Computed values

- ZnSe, Fe_i, charge state +1, 3 unpaired electrons, free-carrier scattering neglected: HSE06 (partly with r2SCAN force constants) + T-matrix and Boltzmann transport (remark: the same calculation in r2SCAN missed its lab check on dopants that give free carriers; the defect's scattering is probably a little low; leaves out scattering by the defect's spin or reorientation) concentration of defects at which the phonon thermal conductivity at 300 K falls by 10% 3.5e+19 per cm³, concentration of defects at which the phonon thermal conductivity at 300 K falls by 50% 5.6e+20 per cm³
- the reaction AlI3* → AlI2* + I* on Al/Co-terminated CoAl(110) precovered with 3.3 I per nm², 0.91 nm² cell: harmonic transition-state theory on r2SCAN+rVV10//rev-vdW-DF2 (remark: the same calculation in rev-vdW-DF2 missed its lab check on clean surfaces' barriers; the slab's lower magnetic state isn't used; may be too fast, as any rise to the separated fragments isn't counted) log10(k_f/s⁻¹) at 200 °C 10.1, log10(k_f/s⁻¹) at 300 °C 10.5, log10(k_f/s⁻¹) at 400 °C 10.8, decadic logarithm of the reactive sticking coefficient at 300 °C in the absence of blocking by the layer 0.0
- amorphous In-Ga mixed oxide with a molar In-to-Ga ratio of 1:1, Ga atom (bonded to 4 O; 3.67 Å from the defect) at interstitial H (charge +1; as a hydroxyl; nearest metals Ga at 2.3 Å, Ga at 2.5 Å, In at 2.7 Å, In at 2.8 Å and Ga at 3.3 Å): DFT (r2SCAN) (remark: such values missed their lab check; a learned potential made the glass; includes a lasting rearrangement of the glass) nuclear quadrupole coupling constant C_Q of ⁷¹Ga 21.0 MHz, EFG asymmetry parameter η 0.69
- amorphous Ga-Zn oxide (Ga:Zn = 1:1), Ga atom (bonded to 5 O; 3.75 Å from the defect) at an O vacancy with one H 2.5 Å away (charge -1; as H on metal; the missing O was bonded to 1 Ga and 2 Zn; the metals nearest to the vacant site are Ga at 1.6 Å, Zn at 1.7 Å, Zn at 2.2 Å, Ga at 2.9 Å and Ga at 3.3 Å): LAK on r2SCAN geometries (remark: such values missed their lab check; a learned potential made the glass; metals trap two of the electrons) nuclear quadrupole coupling constant C_Q of ⁷¹Ga -20.0 MHz
- bilayer of a-Al2O3 on top of a-InGaZn4O7, O atom (bonded to 3 Al at 1.81 to 1.87 Å; 2.6 Å from the defect's centre; 1.5 Å into the amorphous Al2O3 from the interface) at an O vacancy with added F (charge +1; 1.0 Å into the amorphous InGaZn4O7 from the interface) in a stack: HSE06 ΔSCF (remark: atoms' shifts narrowly missed their lab check; one small model of the interface; includes a wider rearrangement of the stack) O 1s CLS vs. the same atom with the defect absent 1.19 eV
- single tungsten adatom on Al(111) whose surface layer is a quarter Mg: r2SCAN+rVV10 (remark: not checked against measurements; the adatom is metastable, as it's lower once it enters or rearranges the surface; a lower route may have been missed; functionals disagree on its spin; the added element's arrangement is assumed) exchange diffusion barrier with a surface atom 0.269 eV
- zinc blende SiGe (F-43m, cubic), (P_Ge–V_Ge) defect complex, ordered alloy, total magnetic moment 1 μB for q = 0 and 0 μB for q = -1: DFT (r2SCAN) (remark: the same atoms are lower as another defect; it has rearranged away from the named sites; this method missed its lab check) transition level ε(0/-) measured from the VBM 0.37 eV, transition level ε(0/-) measured down from the CBM 0.41 eV
- iridium volume diffusion in crystalline fcc rhodium: DFT (r2SCAN) (remark: this method missed its lab check) diffusion activation energy Q, including any defect formation 4.07 eV
- GaAs, (Si_Ga–H_i) defect complex, charge +1, spin 1/2, about C3v symmetry, nucleus: Ga with 4 As at 2.43 to 2.45 Å, 2.43 Å from the atom with the most spin, mean of 3 alike: hybrid DFT (HSE06) (remark: this charge is never the stable one; the isotropic part lacks core polarization) ⁶⁹Ga isotropic hyperfine coupling -41.1 MHz, Ga-69 dipolar hyperfine constant A_dip (A∥ = A_iso + 2A_dip) -1.40 MHz
- clean Cu(100), ordered monolayer of the thiol C6HF5S (R-SH → RS* + ½ H2, R = pentafluorophenyl), Γ = 3.94 molecules nm⁻², 2/cell: rev-vdW-DF2 (remark: not checked against measurements; without the metal adatoms that real thiolates bind) ΔE_rxn per molecule (vs uncoated surface + gas, negative if favourable) -1.78 eV, energy change per unit area on reaction of the gas with the uncoated surface (negative if energy is released) -7.0 eV/nm²
- Br loss from MoO2Br2* to form MoO2Br* and Br* on the Si-terminated (112) facet of tetragonal-phase MoSi2 already carrying 16.9 Si adatoms per nm², supercell area of 1.24 nm²: rev-vdW-DF2 (remark: the layer has a lower arrangement that the search missed; the surface itself rearranges; counts from the reactant's rearranged layer; the top may be too high, as its layer is in a higher form than the reactant's) Mo-Br bond length in the transition state (breaking bond) 3.33 angstrom, magnitude of the TS imaginary frequency with the slab atoms held fixed 16 cm⁻¹, net atomic Bader charges summed over the adsorbate in the transition state -1.51 e, ZPE correction to E_a,fwd -0.01 eV
- gaseous PdBr, name: palladium monobromide: G0W0@ωB97X-D3(BJ)//ωB97X-D3(BJ) (remark: not checked against measurements) E_B of occupied level 1 (numbered from the HOMO, degenerate levels grouped) 9.3 eV, E_B of occupied level 2 (numbered from the HOMO, degenerate levels grouped) 9.8 eV, E_B of occupied level 3 (numbered from the HOMO, degenerate levels grouped) 10.4 eV, E_B of occupied level 4 (numbered from the HOMO, degenerate levels grouped) 11.0 eV, E_B of occupied level 5 (numbered from the HOMO, degenerate levels grouped) 11.2 eV, E_B of occupied level 6 (numbered from the HOMO, degenerate levels grouped) 11.5 eV